Computed values

- Sc3AlN4 [P-43m]: r2SCAN+rVV10 formation energy referenced to the F-43m phases of AlN and ScN 77.48 meV per atom
- Al3ScN4 [P-43m]: RPA@r2SCAN formation energy referenced to the F-43m phases of AlN and ScN 95.23 meV per atom